formula, space group, method, result
NbIrCuIn, "F4̄3m, no. 216", r2SCAN, DOS effective mass md* of the conduction band 2.6 mₑ; effective density of states in the conduction band at 300 K 1e+20 cm⁻³; energy difference between the first and second conduction bands 0.07 eV; mh* 1.1 mₑ; DOS effective mass m*_DOS (holes) 4.7 mₑ; VB effective density of states at 300 K 2.5e+20 cm⁻³
Zn₃MnS₄, "P3m1, no. 156", r2SCAN, DOS effective mass md* of the conduction band 4.2 mₑ; effective density of states in the conduction band at 300 K 2.2e+20 cm⁻³; separation between the lowest conduction band and the next one of the same spin 0.00 eV; mh* 6.6 mₑ; DOS effective mass m*_DOS (holes) 7.3 mₑ; VB effective density of states at 300 K 4.9e+20 cm⁻³
Rb₃Ca₂BiO₆, "C2/m, no. 12", r2SCAN, DOS effective mass md* of the conduction band 0.57 mₑ; effective density of states in the conduction band at 300 K 1.1e+19 cm⁻³; energy difference between the first and second conduction bands 3.18 eV; mh* 3.5 mₑ; DOS effective mass m*_DOS (holes) 5.7 mₑ; VB effective density of states at 300 K 3.4e+20 cm⁻³
Ba₂CaV₂O₈, "R3̄m, no. 166", r2SCAN, DOS effective mass md* of the conduction band 4.8 mₑ; effective density of states in the conduction band at 300 K 2.7e+20 cm⁻³; energy difference between the first and second conduction bands 0.22 eV; mh* 4.0 mₑ; DOS effective mass m*_DOS (holes) 8.9 mₑ; VB effective density of states at 300 K 6.7e+20 cm⁻³
Na₃Sr₂PaO₆, "C2/m, no. 12", r2SCAN, DOS effective mass md* of the conduction band 22 mₑ; effective density of states in the conduction band at 300 K 2.5e+21 cm⁻³; energy difference between the first and second conduction bands 0.60 eV; mh* 3.9 mₑ; DOS effective mass m*_DOS (holes) 9.6 mₑ; VB effective density of states at 300 K 7.4e+20 cm⁻³
Rb₂Sb₄O₁₁, "C2/m, no. 12", r2SCAN, DOS effective mass md* of the conduction band 0.39 mₑ; effective density of states in the conduction band at 300 K 6.2e+18 cm⁻³; energy difference between the first and second conduction bands 1.53 eV; mh* 14 mₑ; DOS effective mass m*_DOS (holes) 15 mₑ; VB effective density of states at 300 K 1.5e+21 cm⁻³
Cs2CaP2O6, R-3m, r2SCAN, DOS effective mass md* of the conduction band 0.77 mₑ; effective density of states in the conduction band at 300 K 1.7e+19 cm⁻³; energy difference between the first and second conduction bands 0.11 eV; mh* 1.6 mₑ; DOS effective mass m*_DOS (holes) 1.8 mₑ; VB effective density of states at 300 K 5.9e+19 cm⁻³
PbCd₂CoF₈, "P2/m, no. 10", r²SCAN+U, DOS effective mass md* of the conduction band 2.0 mₑ; effective density of states in the conduction band at 300 K 7e+19 cm⁻³; separation between the lowest conduction band and the next one of the same spin 0.51 eV; mh* 3.4 mₑ; DOS effective mass m*_DOS (holes) 3.3 mₑ; VB effective density of states at 300 K 1.5e+20 cm⁻³
MgRhAsO₆, "P3̄1c, no. 163", r2SCAN, DOS effective mass md* of the conduction band 16 mₑ; effective density of states in the conduction band at 300 K 1.6e+21 cm⁻³; separation between the lowest conduction band and the next one of the same spin 0.00 eV; mh* 1.3 mₑ; DOS effective mass m*_DOS (holes) 2.9 mₑ; VB effective density of states at 300 K 1.2e+20 cm⁻³
AgCuGa2Se4, I-4, r2SCAN, DOS effective mass md* of the conduction band 0.088 mₑ; effective density of states in the conduction band at 300 K 6.5e+17 cm⁻³; energy difference between the first and second conduction bands 1.80 eV; mh* 0.70 mₑ; DOS effective mass m*_DOS (holes) 0.84 mₑ; VB effective density of states at 300 K 1.9e+19 cm⁻³
TiP3O9, Cc, r²SCAN+U, DOS effective mass md* of the conduction band 6.2 mₑ; effective density of states in the conduction band at 300 K 3.9e+20 cm⁻³; separation between the lowest conduction band and the next one of the same spin 0.00 eV; energy of the opposite-spin conduction band minimum above the CBM 0.64 eV; DOS effective mass m*_DOS (holes) 15 mₑ; VB effective density of states at 300 K 1.4e+21 cm⁻³
C₁₄H₁₇F₂NO₄, "P1̄, no. 2", r²SCAN+rVV10, DOS effective mass md* of the conduction band 12 mₑ; effective density of states in the conduction band at 300 K 1.1e+21 cm⁻³; energy difference between the first and second conduction bands 0.12 eV; mh* 44 mₑ; DOS effective mass m*_DOS (holes) 17 mₑ; VB effective density of states at 300 K 1.8e+21 cm⁻³